gaseous Ni(CO)3(NMe3), name: tricarbonyl(trimethylamine)nickel by binary-encounter-Bethe (BEB) theory on Hartree-Fock orbitals with an ωB97M-V threshold (remark: not checked against measurements; its ionization threshold is unsure; Hartree-Fock's electronic state may differ from DFT's) → Maxwellian electron-impact ionization rate coefficient at T_e = 2 eV 4.2e-16 m³/s, Maxwellian electron-impact ionization rate coefficient at T_e = 3 eV 2.8e-15 m³/s, Maxwellian electron-impact ionization rate coefficient at T_e = 5 eV 1.8e-14 m³/s, Maxwellian electron-impact ionization rate coefficient at T_e = 10 eV 1.1e-13 m³/s
anatase TiO2 (I41/amd), Fe on Ti's site, charge 0, spin 2, about D2d symmetry, nucleus: O with 1 Fe at 1.83 Å and 2 Ti at 2.01 Å, 1.83 Å from the atom with the most spin, mean of 2 alike by HSE06 → p-orbital spin population in the atom's PAW sphere -0.006 electrons
a-InGaZnO₄ with OH coverage of 6.9 nm⁻², Si atom (in Cl4HOSi2; bonded to 3 Cl and Si) of the adsorbed product of the step O-Si(SiCl3)Cl2* + H2O → O-Si(SiCl3)Cl(OH)* + HCl (earlier: Si2Cl6 binds at O-H and loses Cl as HCl; SiCl3 = trichlorosilyl), coverage 0.86 per nm² by r2SCAN ΔSCF on r2SCAN+rVV10 geometries (remark: its lab check passed, but had no case like this; one small patch, and a learned potential made the glass; the surface is metastable, as it has a lower form; the product may have lower forms) → Si 2p3/2 core-electron binding energy (CEBE) from the adsorbate-free substrate's vacuum level on a scale anchored to one measured line 107.78 eV
a-In–Ga–Zn–O with cation ratio In:Ga:Zn = 4:2:3, In atom (bonded to 6 O; 3.81 Å from the defect) at interstitial H (charge -1; as H on metal; nearest metals In at 1.8 Å, In at 2.0 Å, Ga at 2.1 Å, In at 2.6 Å and In at 3.5 Å) by HSE06 on r2SCAN geometries (remark: such values missed their lab check, which had only other elements; a learned potential made the glass; usually not the lowest form at this charge) → ¹¹⁵In quadrupole coupling C_Q (eQV_zz/h) 103 MHz
a-In–Ga–Zn–O with cation ratio In:Ga:Zn = 4:1:1, Ga atom (with a share of the trapped electrons; neighbours O at 1.90, 1.92 and 1.97 Å; nearest metal Ga at 2.80 Å; 1.55 Å from the defect) at an O vacancy (charge 0; the missing O was bonded to 2 In and 2 Ga; nearest metals Ga at 1.5 Å, Ga at 1.7 Å, In at 2.3 Å, In at 2.4 Å and Ga at 3.4 Å) by r2SCAN ΔSCF (remark: not checked against measurements; a learned potential made the glass; the structure isn't a minimum in HSE06) → gallium 2p core-level binding energy minus its mean value in the film without defects -0.20 eV
(101) surface of α-cristobalite SiO₂ with 4.9 Q³ silanols/nm², gain peak (mostly the Si-H stretch of SiH2 bonded to two O; the lower in wavenumber of 2 such) in the infrared difference spectrum (after less before, reacting groups only, field normal to the surface, 20 cm-1 line width) of the step O-SiH2I* + H2O → O-SiH2(OH)* + HI (earlier: SiH2I2 binds at O-H and loses I as HI), 1.6 nm² cell by r2SCAN+rVV10 (remark: such values missed their lab check in r2SCAN+rVV10; the product may have lower forms) → harmonic vibrational wavenumber ν̃ 2248 1/cm
MoOBr* on Mo(321) by rev-vdW-DF2 (remark: some starts fell apart, so it may be short-lived) → shortest bond between an Mo atom of the adsorbate and an Mo atom of the surface 2.47 Å, shortest Br–Mo bond length between adsorbate and surface 2.75 Å, shortest O–Mo bond length between adsorbate and surface 2.02 Å, intra-adsorbate Mo–Br bond length 2.66 Å, intra-adsorbate Mo–O bond length 2.01 Å
C (carbon) (Fd3̄m), Ni_C by DD-RSH-CAM → closest nickel–carbon distance, charge state -1 1.76 Å, Ni dopant offset from the lattice site at q = -1 0.01 Å, closest nickel–carbon distance, charge state -2 1.76 Å, Ni dopant offset from the lattice site at q = -2 0.11 Å
gaseous CF3CH2CHF2⁺, doublet, cation of: 1,1,1,3,3-pentafluoropropane by ωB97X-D3(BJ) (remark: the ion is at best metastable) → maximum Hirshfeld spin population on a single F atom 0.12, Hirshfeld spin population on the CH group 0.28, Hirshfeld spin population on the CH₂ group 0.41, Hirshfeld spin population on the C atom not bonded to H 0.03
Y-substituted polar orthorhombic ZrO₂ with Y on 6.25% of cation sites and 1.56% of the O sites vacant to compensate it, (111) film at -2% biaxial strain, one quasi-random Zr30Y2O63 cell, lowest unconstrained path found for polarization reversal in 32 formula units by r2SCAN+rVV10 → volume per cation at the transition state 33.71 Å^3, calculated band gap (at the transition state) 4.1 eV
CH₃CHC(ads) → CH₃CC(ads) + H(ads) on CoAl(110) with mixed Al/Co termination by harmonic transition-state theory on rev-vdW-DF2 (remark: this method missed its lab check on barriers) → log10 of the forward rate constant in s⁻¹ at 200 °C 6.9, log10 of the forward rate constant in s⁻¹ at 300 °C 8.1, log10 of the forward rate constant in s⁻¹ at 400 °C 9.0, log10 of the reverse reaction rate per site in s⁻¹ at unit coverages and 300 °C 4.8
gaseous As(SiH3), name: (silyl)arsenic by r2SCAN-D4//ωB97X-D3(BJ) (remark: not checked against measurements) → VIE 9.26 eV, adiabatic ionisation energy to the rearranged cation 8.31 eV, EA_vert 1.45 eV, adiabatic EA 1.60 eV, anion VDE 1.68 eV